Computed values

We ran r²SCAN+DMFT at 600 K with a fixed double counting on Sn8Mn16Nb7Ta (No. 216) and found that its magnetic ions' share of the states at the poorer edge of the gap by DMFT, taken as 0 if there is no gap or a wide band sets it is 0.00 %. We ran r²SCAN+rVV10 on GaHgF5 (No. 15) and found that its volume is 13.4 Å³ per atom. We ran r2SCAN on SnY2SrTe2 (No. 164) and found that its net magnetic moment is 0.00 μB per atom. When CuLa2SiN4 (No. 2) is calculated with r2SCAN (remark: the magnetic order is undecided), the largest atomic moment is 0.08 μB, the magnetisation is 0.00 T, the size of the spin polarisation at Fermi level is 18 % and the lead of parallel spins over the best other order is 0.0 meV per magnetic atom.